Computed values

1. H2 K4 Mn3 O6 (C2): DFT-r2SCAN magnetization M 0.3 μB/atom
2. As2 Be2 O7 (P1): r2SCAN+rVV10 heat of formation -1.9 eV/atom
3. Ge2 Ni3 Pt3 Si1 (P-62m), no spin: DFT-r2SCAN volume per atom 13 Å³/atom
4. Ag1 Cu1 F4 (P2₁/c): r2SCAN+rVV10 calculated band-gap energy 0.0 eV
5. half-Heusler LiMgSb: r2SCANh calculated lowest direct bandgap 2.59 eV, calculated E_g (with SOC) 1.54 eV, density 3.53 g cm⁻³, energy above the lowest-energy combination of other phases 218 meV atom⁻¹
6. vacancy-ordered double perovskite rubidium hexachloropalladate (Fm-3m): DD-r2SCANH with spin-orbit coupling DD-r²SCANH direct–fundamental gap difference E_g,dir − E_g 0.05 eV
7. LaHgCd (P63/mmc): PBEsol, from the elastic constants polycrystalline longitudinal sound velocity 3.14 km/s, shear-wave speed in the polycrystal 1.73 km/s, Debye temperature (T_D) derived from the elastic tensor 191 K
8. MnCrO3 (P-1): r2SCAN+U maximum local magnetic moment 3.31 Bohr magnetons, magnetisation μ_0M 0.00 T
9. Mn1 Rb1 Te2 (I-4m2): DFT-r2SCAN volume per atom 36 Å³/atom
10. Cs2 H4 Mg1 (I4/mmm): DFT-r2SCAN calculated lowest direct bandgap 3.75 eV
11. Ca1 Ge2 Re2 (I4/mmm): DFT-r2SCAN volume per atom 18 Å³/atom
12. LaI2 (P63/mmc): r2SCAN+rVV10 density 5.37 g cm⁻³, energy above the lowest-energy combination of other phases -22 meV atom⁻¹, crystal binding energy relative to isolated atoms 4.03 eV/atom
13. Co2 Si2 U1 (I4/mmm), no spin: DFT-r2SCAN G 111 GPa, E 279 GPa
14. Co1 O7 S2 (C2): constrained RPA (on PBEsol's bands without spin) cRPA Hubbard U for the frontier d bands 5.6 eV, J_H (cRPA, frontier d bands) 0.58 eV, correlation strength U/W of the frontier d bands from constrained RPA 4.84, ion-to-ion electron-transfer cost over the orbitals' spread due to hopping 11.28
15. CsSrCl₃ (cesium strontium chloride) (R-3): r2SCAN+rVV10 density 2.86 g cm⁻³, crystal binding energy relative to isolated atoms 3.98 eV/atom
16. K7 Ni2 O8 (P1): DFT-r2SCAN density 2.61 g cm⁻³, energy above the lowest-energy combination of other phases 57 meV atom⁻¹, crystal binding energy relative to isolated atoms 3.48 eV/atom, density of states at the Fermi level 0.48 per eV per atom
17. Li1 O4 Rh1 Ti1 (Pmc2₁): DFT-r2SCAN heat of formation -2.2 eV/atom
18. Cs2 Ni1 O3 (Cmcm): r2SCAN+U (remark: the magnetic order is undecided) maximum local magnetic moment 1.96 Bohr magnetons, magnetisation μ_0M 0.00 T, min(E_non-FM) − E_FM -1 meV per magnetic atom
19. Ag1 Rh1 S2 (R-3m): DFT-HSE06 calculated lowest direct bandgap 2.13 eV
20. Br6 Cs2 Fe1 Na1 (Fm-3m): r2SCAN+rVV10 maximum local magnetic moment 3.95 Bohr magnetons, magnetisation μ_0M 0.00 T, min(E_non-FM) − E_FM -14 meV per magnetic atom
21. Br9 Rb7 (P2/m): DFT-HSE06 calculated band-gap energy 3.1 eV
22. Ba₂SiS₄ (barium thiosilicate) (Ama2): r2SCAN+rVV10 magnetization M 0.0 μB/atom
23. InS (C2/m): DFT-PBE calculated lowest direct bandgap 1.49 eV [observed: InS (β, orthorhombic): smallest direct gap = 2.58 eV]
24. C2 Mn1 O6 Zn1 (R-3): r2SCAN+U heat of formation -1.8 eV/atom